Simulation summary

| Formula | System | Theory | Remark | Result |
|---|---|---|---|---|
| reaction SiH3CH3* → SiH2CH3* + H* on Si-terminated tetragonal WSi2(112) precovered with 4.0 N(CH3)2 per nm² | 1.24 nm² cell | harmonic transition-state theory on optB88-vdW//rev-vdW-DF2 | the same calculation in rev-vdW-DF2 missed its lab check on clean surfaces' barriers | log10(k_1/s⁻¹), forward step, T = 200 °C 0.1; log10(k_1/s⁻¹), forward step, T = 300 °C 1.9; log10(k_1/s⁻¹), forward step, T = 400 °C 3.2; base-10 logarithm of the per-site reverse rate constant in s⁻¹ at 300 °C and unit coverages -1.1; log10 of the reactive sticking coefficient at 300 °C, neglecting site blocking by the layer -9.9 |
| the reaction SiHCl3* → SiCl3* + H* on Si-terminated TaSi2(10-12) precovered with 17.7 Ta per nm² | 1.53 nm² cell | harmonic transition-state theory on rev-vdW-DF2 | this method missed its lab check on clean surfaces' barriers; an adsorbed state may be short-lived; it may split as it lands; the layer has a lower arrangement that the search missed; the surface itself rearranges; the path may rise further; only an estimate, as no saddle converged; may be too fast, as any rise to the separated fragments isn't counted | log10(k_1/s⁻¹), forward step, T = 200 °C 9.2; log10(k_1/s⁻¹), forward step, T = 300 °C 9.7; log10(k_1/s⁻¹), forward step, T = 400 °C 10.1 |
| the reaction Al(N(CH3)2)3* → Al(N(CH3)2)2* + N(CH3)2* on Al/Ni-terminated NiAl(110) precovered with 1.2 iPr-dad per nm² | 1.64 nm² cell, iPr-dad: 1,4-diisopropyl-1,4-diazabutadiene | harmonic transition-state theory on r2SCAN+rVV10//rev-vdW-DF2 | the same calculation in rev-vdW-DF2 missed its lab check on clean surfaces' barriers; may be too fast, as any rise to the separated fragments isn't counted | log10(k_1/s⁻¹), forward step, T = 200 °C 3.1; log10(k_1/s⁻¹), forward step, T = 300 °C 4.8; log10(k_1/s⁻¹), forward step, T = 400 °C 6.1 |
| SiH3Cl* → SiH3* + Cl* step on CoSi2(111) with Si termination and 9.9 Cl per nm² preadsorbed | 1.12 nm² cell | harmonic transition-state theory on optB88-vdW//rev-vdW-DF2 | the same calculation in rev-vdW-DF2 missed its lab check on clean surfaces' barriers; the surface itself rearranges; the layer has a lower arrangement that the search missed; the saddle has no imaginary mode on a rigid slab; the layer rearranges into a higher form than its reference, and a lower one may exist; may include a further rebuilding of the surface; DFT didn't follow the whole path | log10(k_1/s⁻¹), forward step, T = 200 °C -33.3; log10(k_1/s⁻¹), forward step, T = 300 °C -25.8; log10(k_1/s⁻¹), forward step, T = 400 °C -20.5 |
| dissociation step *SiH(CH3)3 → *SiH(CH3)2 + *CH3 on Br/Mo(110) with 5.3 Br atoms per nm² already on the surface | 1.12 nm² cell | harmonic transition-state theory on rev-vdW-DF2 | this method missed its lab check on clean surfaces' barriers; the layer rearranges into a higher form than its reference, and a lower one may exist; only an estimate, as no saddle converged; may be too fast, as any rise to the separated fragments isn't counted | log10(k_1/s⁻¹), forward step, T = 200 °C 4.6; log10(k_1/s⁻¹), forward step, T = 300 °C 5.7; log10(k_1/s⁻¹), forward step, T = 400 °C 6.5 |
| the reaction H2* + F* → HF* + H* on Al/Ru-terminated RuAl(110) | - | harmonic transition-state theory on r2SCAN+rVV10//rev-vdW-DF2 | the same calculation in rev-vdW-DF2 missed its lab check on barriers; DFT didn't follow the whole path; the saddle is mainly another motion than the bond's breaking; the slab's lower magnetic state isn't used | log10 of the forward rate coefficient in s⁻¹ per surface site at 200 °C, for unit coverages of the reactants 0.4; log10 of the forward rate coefficient in s⁻¹ per surface site at 300 °C, for unit coverages of the reactants 2.6; log10 of the forward rate coefficient in s⁻¹ per surface site at 400 °C, for unit coverages of the reactants 4.2; base-10 logarithm of the per-site reverse rate constant in s⁻¹ at 300 °C and unit coverages 8.6 |
| Hf(NH2)Br3* dissociation to Hf(NH)Br3* + H* on the HfN(100) surface exposing both Hf and N | - | harmonic transition-state theory on r2SCAN+rVV10//rev-vdW-DF2 | the same calculation in rev-vdW-DF2 missed its lab check on barriers | log10(k_1/s⁻¹), forward step, T = 200 °C -0.1; log10(k_1/s⁻¹), forward step, T = 300 °C 2.2; log10(k_1/s⁻¹), forward step, T = 400 °C 3.9; base-10 logarithm of the per-site reverse rate constant in s⁻¹ at 300 °C and unit coverages -3.9 |
| reaction TaCp(CO)4* + H* → Ta(CO)4* + CpH* on N-terminated ε-TaN(10-11) | - | harmonic transition-state theory on RPBE//rev-vdW-DF2 | only an estimate, as no saddle converged | log10 of the forward rate coefficient in s⁻¹ per surface site at 200 °C, for unit coverages of the reactants 7.7; log10 of the forward rate coefficient in s⁻¹ per surface site at 300 °C, for unit coverages of the reactants 8.8; log10 of the forward rate coefficient in s⁻¹ per surface site at 400 °C, for unit coverages of the reactants 9.6; base-10 logarithm of the per-site reverse rate constant in s⁻¹ at 300 °C and unit coverages -0.6 |
| dissociation of adsorbed CH2CHCH(CH2)O into adsorbed CH2CCH(CH2)O and H on Rh(100) | - | harmonic transition-state theory on RPBE//rev-vdW-DF2 | - | log10(k_1/s⁻¹), forward step, T = 200 °C 5.0; log10(k_1/s⁻¹), forward step, T = 300 °C 6.5; log10(k_1/s⁻¹), forward step, T = 400 °C 7.5; base-10 logarithm of the per-site reverse rate constant in s⁻¹ at 300 °C and unit coverages 7.6 |
| reaction Ru(cod)(CO)3* → Ru(cod)(CO)2* + CO* on Ru(0001) precovered with 7.5 NH per nm² | 1.59 nm² cell, cod: 1,5-cyclooctadiene | harmonic transition-state theory on RPBE//rev-vdW-DF2 | it may split as it lands; the layer has a lower arrangement that the search missed; may be too fast, as any rise to the separated fragments isn't counted; the reactant is unbound in this method, so this means little | log10(k_1/s⁻¹), forward step, T = 200 °C 12.7; log10(k_1/s⁻¹), forward step, T = 300 °C 12.8; log10(k_1/s⁻¹), forward step, T = 400 °C 12.8 |
| dissociation of adsorbed CH3C(CH3)OH into adsorbed CH3C(CH2)OH and H on Pt(111) | - | harmonic transition-state theory on RPBE//rev-vdW-DF2 | - | log10(k_1/s⁻¹), forward step, T = 200 °C 4.2; log10(k_1/s⁻¹), forward step, T = 300 °C 5.7; log10(k_1/s⁻¹), forward step, T = 400 °C 6.7; base-10 logarithm of the per-site reverse rate constant in s⁻¹ at 300 °C and unit coverages 4.4 |
| reaction HCl* → Cl* + H* on Si-terminated PtSi(011) (axes b < a < c) precovered with 10.1 Si per nm² | 1.58 nm² cell | harmonic transition-state theory on optB88-vdW//rev-vdW-DF2 | the same calculation in rev-vdW-DF2 missed its lab check on clean surfaces' barriers | log10(k_1/s⁻¹), forward step, T = 200 °C 12.1; log10(k_1/s⁻¹), forward step, T = 300 °C 12.1; log10(k_1/s⁻¹), forward step, T = 400 °C 12.1; base-10 logarithm of the per-site reverse rate constant in s⁻¹ at 300 °C and unit coverages -1.1; common logarithm of the reaction probability per molecule striking the surface from the gas at 300 °C -0.1 |